First-principles data

orthorhombic ruthenium diantimonide (101)/tetragonal Mg$_{2}$NF(001) junction / r2SCAN+rVV10 / work of separation: 1.01 J/m² / shortest distance across: 2.24 Å / interface dipole: 1.56 eV
film of ruthenium(0001) on ceria(110) (fluorite type) / r2SCAN+rVV10 (remark: this method failed a lab check: a work of adhesion's change between two substrates) / work of separation: 1.80 J/m² / work of adhesion (at most twice the metal's surface energy): 1.80 J/m² / contact angle: 116 degrees
Pnma Na2S5(011) on P-4m2 Si3Ge(110) [diamond structure (100)] / r2SCAN+rVV10 / work of separation: 1.45 J/m² / shortest distance across: 2.04 Å / interface dipole: -0.76 eV
tetragonal Nb$_{3}$B$_{2}$(110)/hexagonal carbon(0001) junction / r2SCAN+rVV10 / work of separation: 1.53 J/m² / shortest distance across: 2.30 Å / contact potential: 0.47 eV